Simulation summary

* Lu-doped tetragonal (P42/nmc) Hf$_{0.5}$Zr$_{0.5}$O$_2$ with Lu on 6.25% of cation sites and compensating vacancies on 1.56% of O sites, clamped to the polar phase's (001) plane at 0% biaxial strain, in its own lowest orientation, one quasi-random Hf15Zr15Lu2O63 cell: r2SCAN+rVV10 (remark: the tetragonal cell is distorted, and is tetragonal only on average) effective coordination number of O 3.3, mean bond length of O 2.144 Å
* aluminum and niobium co-doped ZrO$_2$, monoclinic P21/c polymorph, 12.5% and 12.5% of cation sites respectively, stress-free, one quasi-random Zr24Al4Nb4O64 cell: r2SCAN+rVV10 effective coordination number of O 3.2, mean bond length of O 2.088 Å
* polar orthorhombic (Pca21) Hf0.5Zr0.5O2 with Ge on 6.25% of the cation sites, clamped to the polar phase's (111) plane at +1% biaxial strain, in its own lowest orientation, one quasi-random Hf15Zr15Ge2O64 cell: r2SCAN+rVV10 effective coordination number of O 3.2, mean bond length of O 2.112 Å
* aluminum-doped Hf$_{0.5}$Zr$_{0.5}$O$_2$, monoclinic P21/c polymorph, 6.25% cation-site substitution, 1.56% of O sites vacant as compensation, clamped to the polar phase's (001) plane at +2% biaxial strain, in its own lowest orientation, one quasi-random Hf15Zr15Al2O63 cell: r2SCAN+rVV10 effective coordination number of O 3.3, mean bond length of O 2.111 Å